According to scalar-relativistic LDA, a pair of neutral Hf and Pt atoms in vacuum (lowest electronic state found, relative to the separate atoms) (remark: not checked against measurements; lacks spin-orbit coupling, which matters here) has a potential energy of interaction with the atoms 1.8 Å apart of -2.871 eV and a potential energy of interaction with the atoms 2 Å apart of -6.571 eV.